compound & symmetry & system & experiment & method & remark & vacuum work function [eV] \\
\hline
HfSi & Pnma & (111) surface, outer planes as cut: Hf/Si/Hf/Si at depths of 0.0/0.3/0.4/1.1 Å, axes: 6.9 × 3.8 × 5.2 Å & - & optB88-vdW//rev-vdW-DF2 & not checked against measurements & 3.8 \\
single pseudomorphic atomic layer of Ru on Ta(110) & - & - & - & DFT-PBEsol & the clean slab's structure differs between functionals; the added element's arrangement is assumed & 4.5 \\
Mo & Im-3m & (533) surface, vicinal to (211), no surface reconstruction & Mo (Im-3m): work function 4.5 eV (polycrystal, Kelvin probe) & RPBE on rescaled PBEsol geometries & not checked against measurements & 3.9 \\
NiSi₂ & Fm-3m & (311) surface, outer planes as cut: Si/Si/Ni/Si at depths of 0.0/0.8/1.2/1.6 Å & NiSi2 (Fm-3m): work function 5.03 eV & optB88-vdW//rev-vdW-DF2 & not checked against measurements & 4.9 \\
Ni₂Si & Pnma & (102) surface, outer planes as cut: Si/Si/Si/Ni at depths of 0.0/0.1/0.2/0.4 Å, axes: 5.0 × 3.7 × 7.0 Å & Ni2Si (Pnma): work function 4.94 eV & optB88-vdW//rev-vdW-DF2 & not checked against measurements & 4.9 \\
CoSi2 & Fm-3m & (100) surface, outer planes as cut: Si2/Co/Si2/Co at depths of 0.0/1.3/2.7/4.0 Å & CoSi2 (Fm-3m): work function 4.4 eV (approximate mid-value of reported values) & optB88-vdW//rev-vdW-DF2 & not checked against measurements & 5.0 \\
VSi₂ & P6₂22 & (10-13) surface, outer planes as cut: Si/Si2/V/Si2 at depths of 0.0/0.3/0.6/0.9 Å & VSi2 (P6222): work function 3.2 eV (298 K) & r2SCAN+rVV10//rev-vdW-DF2 & not checked against measurements & 4.8 \\
Cu(100) with Cr on 1/4 of the lattice sites of the first layer & - & - & - & DFT-PBEsol & the added element's arrangement is assumed & 4.5 \\